First-principles data

Task: estimate the r²SCAN + one-dimensional multiphonon theory with HSE06 coupling result for Br on O's site in monoclinic HfO2 [P21/c] (on the O site with 3 Hf neighbours at a mean 2.08 Å, net spin 0 μB at charge +3 and 1 μB at charge +2) (remark: it has rearranged away from the named sites; one charge is never the lowest (negative U); from an extrapolated curve; other routes probably dominate; such values missed their lab check badly, and real capture can be far faster).
Answer: electron capture cross section by direct multiphonon emission at 300 K for the defect in charge state +3 4.3e-16 cm²